First-principles data

crystal, symmetry, functional, remark, result
tetragonal titanium vanadium carbide Ti₂VC₃, "I4/mmm, #139", PET-OMat-S (machine-learned potential), -, G_VRH 181.8 GPa; VRH Young's modulus 442.0 GPa; elastic stiffness constant C11 492.3 GPa; elastic stiffness constant C12 162.1 GPa; elastic stiffness constant C13 119.6 GPa; elastic stiffness constant C33 543.5 GPa
orthorhombic Sr₂SiO₄, "Fddd, #70", MACE-MPA-0 (machine-learned potential), -, G_VRH 35.02 GPa; VRH Young's modulus 92.20 GPa; ν (Hill average) 0.316; polycrystalline longitudinal elastic wave velocity v_l 5.681 km s⁻¹; transverse wave speed c_T in a polycrystalline solid 2.945 km s⁻¹; elastic Debye temperature θ_D 391.9 K
orthorhombic CoPTe, "Pbca, #61", DFT-HSE06, -, G_VRH 104.8 GPa; VRH Young's modulus 243.7 GPa; ν (Hill average) 0.163; polycrystalline longitudinal elastic wave velocity v_l 6.001 km s⁻¹; transverse wave speed c_T in a polycrystalline solid 3.808 km s⁻¹; elastic Debye temperature θ_D 488.1 K
Ga3B4P7, I-4m2, PET-OMat-S (machine-learned potential), -, G_VRH 79.97 GPa; VRH Young's modulus 194.6 GPa; elastic stiffness constant C11 223.2 GPa; elastic stiffness constant C12 40.40 GPa; elastic stiffness constant C13 71.27 GPa; elastic stiffness constant C33 219.5 GPa
monoclinic mercury aluminum selenide HgAl₂Se₂, "C2/m, #12", DFT-PBEsol, -, G_VRH 9.66 GPa; VRH Young's modulus 24.93 GPa; ν (Hill average) 0.290; polycrystalline longitudinal elastic wave velocity v_l 2.524 km s⁻¹; transverse wave speed c_T in a polycrystalline solid 1.371 km s⁻¹; elastic Debye temperature θ_D 152.4 K
tetragonal Ir₁₂CoNi₂ intermetallic, "I4/m, #87", PET-OMat-S (machine-learned potential), -, G_VRH 170.0 GPa; VRH Young's modulus 428.9 GPa; elastic stiffness constant C11 494.9 GPa; elastic stiffness constant C12 198.6 GPa; elastic stiffness constant C13 211.5 GPa; elastic stiffness constant C33 462.5 GPa
MnBe3Se4, P-43m, SevenNet-l3i5 (machine-learned potential), not the ground state, G_VRH 32.32 GPa; VRH Young's modulus 83.86 GPa; Γ-point frequency of the computational cell's topmost phonon branch 485.9 cm⁻¹; ΔH_mix relative to BeSe (F-43m) and MnSe (F-43m) 25.65 meV atom⁻¹; ν (Hill average) 0.297; polycrystalline longitudinal elastic wave velocity v_l 5.166 km s⁻¹
tetragonal Pt₈Ni intermetallic, "I4/mmm, #139", MEAM (force field), -, G_VRH 67.12 GPa; VRH Young's modulus 186.3 GPa; elastic stiffness constant C11 378.7 GPa; elastic stiffness constant C12 212.2 GPa; elastic stiffness constant C13 242.5 GPa; elastic stiffness constant C33 342.3 GPa
tetragonal hafnium iridium rhodium arsenide Hf₂IrRhAs₂, "P-4m2, #115", PET-OMat-S+D3(BJ) (machine-learned potential), -, G_VRH 58.41 GPa; VRH Young's modulus 156.4 GPa; ΔH_mix relative to HfRhAs (F-43m) and HfIrAs (F-43m) -0.441 meV atom⁻¹; ν (Hill average) 0.339; polycrystalline longitudinal elastic wave velocity v_l 4.456 km s⁻¹; transverse wave speed c_T in a polycrystalline solid 2.201 km s⁻¹
triclinic YPSe₄, "P-1, #2", PET-MAD-S 1.6+D3(BJ) (machine-learned potential), -, G_VRH 11.51 GPa; VRH Young's modulus 29.39 GPa; ν (Hill average) 0.276
tetragonal CoPt₂Cu intermetallic, "P4/mmm, #123", PET-OMat-S (machine-learned potential), -, G_VRH 78.78 GPa; VRH Young's modulus 207.2 GPa; elastic stiffness constant C11 329.5 GPa; elastic stiffness constant C12 92.92 GPa; elastic stiffness constant C13 149.7 GPa; elastic stiffness constant C33 238.2 GPa
monoclinic Ca₄IrRh₂PtSi₄, "Pm, #6", MACE-MPA-0 (machine-learned potential), -, G_VRH 40.91 GPa; VRH Young's modulus 104.7 GPa; Γ-point frequency of the computational cell's topmost phonon branch 302.7 cm⁻¹; ΔH_mix relative to Ca₂PtRhSi₂ (P21/m) and Ca₂IrRhSi₂ (P21/m) 4.656 meV atom⁻¹; ν (Hill average) 0.280; polycrystalline longitudinal elastic wave velocity v_l 4.737 km s⁻¹